Calculated properties

amorphous InGaZnO4 of low density (4.75 g/cm³), O atom (bonded to 1 In, 1 Ga and 1 Zn; to 1 In, 2 Ga and 1 Zn without the defect; 2.42 Å from the defect) at an O vacancy (charge +2; the missing O was bonded to 2 In and 1 Zn; nearest metals Zn at 2.4 Å, Zn at 2.8 Å, In at 2.9 Å, Ga at 3.9 Å and Zn at 4.0 Å) by HSE06 on r2SCAN geometries (remark: such values missed their lab check; a learned potential made the glass; includes a lasting rearrangement of the glass; the sign means little, as η is near 1) → quadrupole coupling C_Q of ¹⁷O 5.63 MHz